Computed values

At the r²SCAN level, a Ga atom (bonded to 4 O and 1 H; to 4 O without the defect; 1.98 Å from the defect) at an O vacancy holding one H (charge +1; as H on metal; the missing O was bonded to 3 Ga; nearest metals Ga at 1.8 Å, Ga at 2.2 Å, Ga at 2.4 Å, Ga at 3.3 Å and Ga at 3.5 Å) in amorphous Ga-Zn oxide (Ga:Zn = 5:1) (remark: such values missed their lab check; a learned potential made the glass) shows a quadrupole coupling C_Q of ⁷¹Ga of -25.4 MHz and a field-gradient asymmetry η of 0.79.

According to HISS, O vacancy with 2 added H atoms near the amorphous Al2O3/amorphous In3GaZn2O8 interface (within non-crystalline In3GaZn2O8, 0.4 Å from interface no. 1) (remark: one site in one model; a metastable level in HSE06; the glass itself may hold the carrier; the passivant doesn't stay bonded at the defect; includes a wider rearrangement of the stack; the same calculation in HSE06 missed its lab check) has a transition level above valence band of amorphous In3GaZn2O8 (+3/+2) of 0.84 eV.

According to ωB97M-V//ωB97X-D3(BJ), the gas-phase dissociative ionization e⁻ + BCl3(thf) → BCl2(thf)⁺ + Cl + 2 e⁻ (thf: tetrahydrofuran) (remark: not checked against measurements) has a thermochemical threshold energy at 0 K of 9.84 eV.

At the LAK on r²SCAN geometries level, an O atom (bonded to 4 In at 2.11 to 2.24 Å) in amorphous multicomponent oxide with In, Ga and Zn cations in a mole ratio of 5:1:3 (defect-free, melt-quenched sample 1) (remark: such values missed their lab check; a learned potential made the glass; the sign means little, as η is near 1) shows a quadrupole coupling C_Q of ¹⁷O of 1.65 MHz.

According to PBE0-D3(BJ), gaseous CHICO has a C-O distance of 1.16 Å, a C-C distance of 1.31 Å, a C-H distance of 1.08 Å and a C-I distance of 2.07 Å.

At the scalar-relativistic CCSD(T) level, a pair of neutral Kr and Au atoms in vacuum (ΔE = E_pair − ΣE_atom, lowest electronic state identified) (remark: not checked against measurements) shows an interaction energy (1.1 Å apart) of 152.5 eV, an interaction energy (1.2 Å apart) of 98.00 eV, an interaction energy (1.3 Å apart) of 63.80 eV, an interaction energy (1.4 Å apart) of 41.82 eV, an interaction energy (1.5 Å apart) of 27.47 eV and an interaction energy (1.6 Å apart) of 18.02 eV.

At the r²SCAN level, an Mg atom inserted into amorphous MgSiO3 (charge state +2, averaged over cells) (remark: a learned potential made the glass) shows a Bader charge of Mg (at the start of migration) of 1.77 e, a net spin moment (at the start of migration) of 0 μB, a distance from Mg to its nearest atom (at the start of migration) of 1.94 Å and a strain energy of the glass (at the start of migration) of 2.36 eV.

At the ωB97M-V/SMD//B3LYP-D4 level, the fourth transition state in the aqueous cleavage of the Ge-O bond of Ge(OH)2F-OSiH3 (a cluster model of SiGe's oxide) by HF with H3O⁺ (3 further explicit waters, etchant at 1 mol/L, its parts already together, associative path; at this point: 2 H transfers) shows a Ge-O Wiberg bond order (bond to the leaving group) of 0.51, an intrinsic atomic orbital charge on the central Ge of 1.79 e and an intrinsic atomic orbital charge on the leaving O of -0.88 e.

At the HSE06 ΔSCF on r²SCAN+rVV10 geometries level, a C atom (in C2H5Zn; bonded to 2 H, C and Zn) of reacted ZnEt2 (split into C2H5Zn (on O) and C2H5 (on In)) on clean a-InGaZnO4 slab (surface concentration Γ = 0.86 nm⁻²) (remark: its lab check passed, but had no case like this; one small patch, and a learned potential made the glass; other products may be lower) shows a core-level C 1s binding energy (from the vacuum level of the adsorbate-free surface, calibrated to one measured line) of 288.83 eV.

At the HSE06 (relaxed in HSE06) level, the N-for-O substitution in amorphous In-Zn oxide with 1 In to every 2 Zn (site: O, original bond lengths: O–Zn 1.95 and 2.03 Å, O–In 2.12 and 2.51 Å) (remark: a learned potential made the glass; not checked against measurements, and a related check on crystals missed; one site in one model) shows a transition level below conduction band (0/-1) of 0.44 eV and a transition level above valence band (0/-1) of 1.83 eV.

According to HSE06 on r²SCAN geometries, an O atom (bonded to 3 Ga at 1.85 to 1.94 Å) in amorphous Ga2O3 (defect-free, quenched sample 2) (remark: such values missed their lab check; a learned potential made the glass) has a quadrupole coupling C_Q of ¹⁷O of 5.66 MHz.

At the ωB97M-V/SMD//B3LYP-D4 level, Sn silicate Sn-O bond cleavage by HCl (Sn(OH)3-OSi(OH)3 cluster, water as solvent) (1 M pre-complexed etchant, +3 explicit H2O, new metal-ligand bond forms first) (remark: this method missed its lab check; the metal has fewer neighbors than in many solids, so may react far more easily than its film; the metal may hold too few waters; ωB97M-V's barriers on metals are below measured ones; forms with a further bridge, which can be much lower, were left out) shows a gas-phase electronic part of the Gibbs energy barrier at 25 °C of 29.0 kJ/mol, a continuum solvation part of the Gibbs energy barrier at 25 °C of 14.8 kJ/mol, a zero-point part of the Gibbs energy barrier at 25 °C of 1.9 kJ/mol, a thermal enthalpy part of the Gibbs energy barrier at 25 °C of -4.8 kJ/mol and an entropic (-TΔS) part of the Gibbs energy barrier at 25 °C of 10.7 kJ/mol.

According to r²SCAN+rVV10, a substitutional boron impurity at the selenium site (BSe) in orthorhombic GeSe (remark: this charge state isn't settled) has a distance from the B atom to its nearest neighbour, Ge (charge -3) of 2.07 Å and a displacement of the B atom from the lattice site (charge -3) of 0.27 Å.

According to optB88-vdW//rev-vdW-DF2, adsorbed Si2H6 + adsorbed F → adsorbed SiH3SiH2 + adsorbed HF on Si-terminated C54-TiSi2(111) (remark: not checked against measurements) has a reaction energy (each species adsorbed separately) of 0.90 eV.

According to ωB97M-V//ωB97X-D3(BJ), the gas-phase dissociative electron attachment e⁻ + SnMe(NMe2)2 → SnMe(NMe2)⁻ + NMe2 (remark: not checked against measurements) has a thermochemical threshold energy at 0 K of 0.57 eV.

At the transition-state theory on optB88-vdW//r²SCAN+rVV10 level, the reaction OH* + BuSH → SBu* + H2O (BuSH = butanethiol) on amorphous TiO2 with 4.1×10¹⁴ OH/cm² (1.46 nm² periodic slab, gas held at 10 Pa) (remark: r2SCAN+rVV10 missed its lab check on sticking probabilities; one patch of a glass that a learned potential made) shows a log10 of the net rate per site in s⁻¹, ignoring competing reactions (150 °C) of 2.6, a log10 of the net rate per site in s⁻¹, ignoring competing reactions (250 °C) of 2.8, a log10 of the net rate per site in s⁻¹, ignoring competing reactions (350 °C) of 2.7 and a log10 of the net rate per site in s⁻¹, ignoring competing reactions (450 °C) of 2.5.

According to HSE, the vacancy–hydrogen complex (V_O–H_i) in alpha-Al2O3 (charge 0, spin 1/2, about C1 symmetry, nucleus: O with 4 Al at 1.82 to 2.00 Å, 4.52 Å from the atom with the most spin) (remark: this charge is never the stable one) has a net p spin on the atom (in its PAW sphere) of 0.018 electrons.

According to HSE, a substitutional silicon impurity at the zirconium site (SiZr) in ferroelectric orthorhombic ZrO2 (remark: this charge state isn't settled) has a distance from the Si atom to its nearest neighbour, O (charge -2) of 1.75 Å and a displacement of the Si atom from the lattice site (charge -2) of 0.53 Å.

According to LC-ωPBE-D3(BJ)/SMD//B3LYP-D4 with no outer waters, the aqueous conversion of [Ga(CHN4)(H2O)5]²⁺ (octahedral, singlet, ligand bound by 1 ring N) to [Ga(CH2N4)(OH)(H2O)4]²⁺ (octahedral, singlet, ligand bound by 1 ring N, protonated at ring N) (balanced by liquid water; ligand, in any protonation state: tetrazolate) (remark: not checked against measurements) has a standard Gibbs energy change at 25 °C of -3.3 kJ/mol.

According to harmonic transition-state theory on r²SCAN+rVV10//rev-vdW-DF2, *RuHCl(CO)3 + *H → *RuCl(CO)3 + *H2 on Ru(0001) (remark: the same calculation in rev-vdW-DF2 missed its lab check on barriers; a ligand is bound by another atom than usual; only an estimate, as no saddle converged) has a log10 of the forward rate constant in s⁻¹ (200 °C, per site at unit coverages) of 4.9, a log10 of the forward rate constant in s⁻¹ (300 °C, per site at unit coverages) of 6.7 and a log10 of the forward rate constant in s⁻¹ (400 °C, per site at unit coverages) of 8.1.

At the r²SCAN+rVV10 level, bis(tert-butylimido)bis(dimethylamido)molybdenum adsorbed on a full inhibitor layer of trimethoxy(propyl)silane (bound by Si(nPr)(OMe)3 + H* → SiC5H13O2* + CH4O; 2.8 per nm²) on amorphous SiO2 with 4.1×10¹⁴ OH/cm² (1.45 nm² supercell) (remark: one patch of a glass that a learned potential made; the slab has a lower form) shows a shortest distance from the molecule's H to an inhibitor's Si of 3.05 Å, a height of the precursor's Mo above the undisturbed layer's top heavy atom of 2.8 Å and a net Bader charge of the adsorbed molecule of 0.02 e.

At the RPBE//rev-vdW-DF2 level, the elementary step Al(C2H5)3F* → Al(C2H5)2F* + C2H5* on RhAl(110) with mixed Al/Rh termination (remark: this method puts whole depositions too far uphill; a bond is so stretched that an adsorbate may be little more than its pieces) shows a reaction energy (each species adsorbed separately) of -0.85 eV.

According to PBEsol on HSE06 geometries, P on N's site next to interstitial F in wurtzite GaN in P63mc (charge 0, spin 1/2, about Cs symmetry, nucleus: P with 1 F at 2.07 Å and 4 Ga at 2.25 to 2.35 Å, part of the defect and with the most spin) (remark: this charge is never the stable one) has a net spin on the atom (in its Voronoi cell) of 0.353 electrons.

According to PBE0-D3(BJ)/SMD//B3LYP-D4 with 12 explicit outer waters, the aqueous half-reaction [RuO(H2O)5]²⁺ + e⁻ ⇌ [Ru(OH)2(H2O)4]⁺ (remark: the method's mean absolute error on like measurements is 0.19 V) has a standard reduction potential vs SHE of 0.93 V.

According to HSE, an O vacancy with added N near the interface of amorphous Al2O3 on amorphous InGaZnO4 (2.0 Å into the amorphous Al2O3 from interface 1) (remark: one site in one model; shallow levels aren't counted; includes a wider rearrangement of the stack) has a stable charge with the Fermi level at the VBM of amorphous InGaZnO4 of 3 e and a stable charge with the Fermi level at the CBM of amorphous InGaZnO4 of -1 e.

At the r²SCAN+rVV10 level, a Cl atom (bonded to Si, and to Si of the surface) of intact adsorbed SiCl4 on bare NiSi(010), in the setting Pnma, whose b is the shortest axis (coverage 0.89 per nm²) (remark: the thin slab distorts; the surface is metastable, as it has a lower form; at best metastable, as a reacted form is lower) shows a bond length Cl-Si of 2.23 Å, a bond length Cl-Si (to the surface) of 2.36 Å and a height above the adsorbate-free surface's top heavy atom of 2.1 Å.

At the scalar-relativistic CCSD(T) level, a pair of neutral Zr and Os atoms in vacuum (lowest electronic state found, head-on collision, vs. center-of-mass energy) (remark: not checked against measurements; less sure, as one determinant describes the pair poorly) shows a distance of closest approach (at 1000 eV) of 0.711 Å.

At the r²SCAN+rVV10//rev-vdW-DF2 level, the elementary step SiBrCl3* + * → SiCl3* + Br* on Mo3Si(110) with Si termination (remark: not checked against measurements; an adsorbed state has a lower form, perhaps behind a barrier) shows a reaction energy (each species adsorbed separately) of -1.21 eV.

According to PBEsol ΔSCF on r²SCAN geometries, Pb on Si's site in β-Si3N4 in P63/m (charge -2, atom: N with 2 Si at 1.67 Å and 1 Pb at 2.23 Å, 2.0 Å from the defect) (remark: such values missed their lab check) has a core-level N 1s binding-energy shift (relative to the same site in the perfect crystal) of -2.44 eV and a core-level N 1s binding-energy shift (relative to the mean over N's sites in the perfect crystal) of -2.35 eV.

According to transition-state theory with Eckart tunneling on r²SCAN-D4//ωB97X-D3(BJ), IrH(CO)3 + HCl → IrH2Cl(CO)3 (gas phase, oxidative addition) (remark: the same calculation in ωB97M-V missed its lab check on rates; may be far slower at low pressure) has a log10 of the rate constant in cm³ molecule⁻¹ s⁻¹ (100 °C, high-pressure limit) of -16.7, a log10 of the rate constant in cm³ molecule⁻¹ s⁻¹ (200 °C, high-pressure limit) of -16.0, a log10 of the rate constant in cm³ molecule⁻¹ s⁻¹ (300 °C, high-pressure limit) of -15.5 and a log10 of the rate constant in cm³ molecule⁻¹ s⁻¹ (400 °C, high-pressure limit) of -15.1.

At the rev-vdW-DF2 level, H2 adsorbed on Si-terminated CoSi2(111) precovered with 2.0 Co(Cp) per nm² (surface cell area 1.49 nm²) shows a net Bader charge on the adsorbate of -0.01 e, a work function change on adsorption of -0.01 eV and a highest harmonic wavenumber of the adsorbate of 4211 cm-1.

According to rev-vdW-DF2, the band of the antisymmetric Hf-F stretch of F bonded to three Hf (mixed with the Hf-F stretch of F bonded to two Hf; 3 modes per cell) on fluorinated monoclinic HfO2(-111), with 18.3 F per nm² (cell area 1.3 nm²) has a mean length of the stretching bonds of 2.184 Å.